[r2SCAN+rVV10] BaAuAs (P6_3/mmc): density = 8.39 g/cm³, energy above the convex hull of competing phases = -148 meV per atom, cohesive energy per atom = 4.11 eV atom⁻¹, D(E_F) = 0.03 per eV per atom
[r2SCAN+rVV10] SrPtS (Pnma): density = 7.52 g/cm³, energy above the convex hull of competing phases = 308 meV per atom, cohesive energy per atom = 5.07 eV atom⁻¹